First-principles data

- CrNi₆Al (P4/mmm): PBE magnetization M 0.17 μB per atom
- LiCrNbO₄ (Imma): optB88-vdW magnetization M 0.35 μB per atom
- NaMnCl₄ (Cmmm): PBEsol magnetization M 0.67 μB per atom
- ReCrO3F2 (P21/m): PBE+U magnetization M 0.43 μB per atom
- PbGeMo₂Te₆ (R3), +1% (0001) biaxial strain: LDA magnetization M 0.39 μB per atom
- Na₆Fe₅Ag₂O₁₀ (P1): r²SCAN magnetization M 0.09 μB per atom
- LiSrTiH₆ (F4̄3m): PBE magnetization M 0.11 μB per atom
- Ba₃Mn₂O₈ (R3̄m): RPBE magnetization M 0.31 μB per atom
- Fe₃CoPd₈ (P2/m): PBEsol magnetization M 1.17 μB per atom
- wurtzite MnO (P6₃mc), (0001)-layered antiferromagnetic order: LAK magnetization M 0.00 μB per atom
- Mn₂PCl (P3m1), ferromagnetic configuration: LDA magnetization M 1.49 μB per atom
- Co₃SeSn₂Te (R3m): PBEsol magnetization M 0.09 μB per atom
- Mn3Co3Pt2 (P4mm), +2.4% uniaxial strain along [110], other dimensions held: PBE (remark: not the ground state) magnetization M 2.10 μB per atom
- Fe₂CoNi (P4/mmm): PBEsol magnetization M 1.97 μB per atom
- Fe₄Co₃Ni (P4/mmm), ordered P4/mmm structure with 33% unlike-atom pairs: RPBE magnetization M 2.15 μB per atom
- MnNiF4 (Cmmm): PBE+U magnetization M 0.50 μB per atom